crystal; space group; system; theory; remark; E − E(I-4 order, 100% unlike pairs) [meV per atom]
GaKS4Si; #5; -; rSCAN; doubtful: it includes the strain energy of another functional's geometry; 31.78
NaAgGaAlO4; I-4; I-4 order with 33% unlike pairs; r2SCAN; -; -2.935